Crystal & Space group & Functional & Remark & E$_{f}$ [eV atom⁻¹] \\
\hline
monoclinic Sn$_{2}$SiTe$_{2}$SeS & Cm & r²SCAN & - & -0.28 \\
monoclinic ordered Cu$_{2}$Zn$_{0.5}$Hg$_{0.5}$GeSSe$_{3}$ & Cm & SCAN+rVV10 & doubtful: it includes the strain energy of another functional's geometry & -0.35 \\